DFT results

[PBEsol] KRuO3 [P21/c, No. 14], (001) in-plane biaxial strain of +1% (remark: doubtful: two programs disagree under PBEsol): net magnetic moment = 0.20 μB/atom
[PBEsol] MgV4Co5 [P4/mmm, No. 123]: formation energy = -0.10 eV/atom
[r²SCAN] Ta5AgIn4 [P4/mmm, No. 123], at 4 GPa: density of states within about 0.2 eV of the Fermi level = 0.517 states/eV per atom
[EAM (force field)] TaWCo6 [I4mm, No. 107]: bulk modulus = 210 GPa
[PET-MAD-S 1.6 (machine-learned potential)] BeZn3Se4 [P-43m, No. 215], [001] axis strained uniaxially by +1.5%: energy relative to the unstrained cell = 1.027 meV/atom, uniaxial stress, positive in tension = 0.996 GPa
[PBEsol] ordered Cs0.5Rb0.5BaP [P-4m2, No. 115]: lowest optical phonon at the zone centre (negative if imaginary) = 43.02 cm⁻¹
[r2SCAN+rVV10] InBNP [C2/m, No. 12]: density = 4.604 g/cm³, mean distance to the nearest neighbour = 1.721 Å, lattice constant a = 13.45 Å, lattice constant b = 3.371 Å, lattice constant c = 5.986 Å, β of the conventional cell = 114.9 °
[PBEsol] Bi2Se3O10 [C2/c]: formation energy = -1.03 eV/atom
[rVV10] C10F22 [P-1, No. 2]: shear modulus (Hill average) = 6.04 GPa, Young's modulus (Hill average) = 15.92 GPa, Poisson's ratio (Hill average) = 0.318
[r²SCAN] Cs2Rh2NiS4 [Cm, No. 8]: density = 4.763 g/cm³, mean distance to the nearest neighbour = 2.524 Å, lattice constant a = 10.19 Å, lattice constant b = 14.89 Å, lattice constant c = 6.054 Å, β of the conventional cell = 91.03 °
[EAM (force field)] Ag2AuCu5 [Immm, No. 71]: bulk modulus = 118 GPa
[PBEsol] Co7Ni3 [C2/m, No. 12]: volume = 10.4 Å³/atom
[r²SCAN] B2 W0.5Mo0.5, (001) in-plane biaxial strain of -1% (remark: without LO-TO splitting): highest zone-center phonon frequency = 194 cm-1
[HSE06] Cd3SbCl3 [Pm-3m, No. 221], cell parameters taken from Cd3SbBr3 (remark: doubtful): calculated band gap = 0.23 eV
[r²SCAN] Ta2Nb2MoP5 [P-6m2, No. 187], [11-20] axis strained uniaxially by -2.25%: density of states within about 0.4 eV of the Fermi level = 0.284 states/eV per atom, energy relative to the unstrained cell = 6.428 meV/atom, uniaxial stress, positive in tension = -5.859 GPa
[HSE06] Sr3TeS6 [C2/m]: volume = 26.7 Å³/atom